First-principles data

1. NiPd<sub>2</sub>RuSi<sub>8</sub> in Cm: DFT (PBE) formation energy -0.24 eV per atom
2. LiNaS<sub>3</sub> in Cmc2<sub>1</sub>: MACE-MPA-0 (machine-learned potential) formation energy -0.69 eV per atom
3. ZnTe: DFT-LDA (remark: doubtful: it includes the strain energy of another functional's geometry) formation energy -0.36 eV per atom; vs lab value: formation enthalpy -0.609 eV/atom (298 K)
4. NbTaTl<sub>6</sub>Se<sub>8</sub> in P-43m: MACE-MPA-0 (machine-learned potential) formation energy -0.60 eV per atom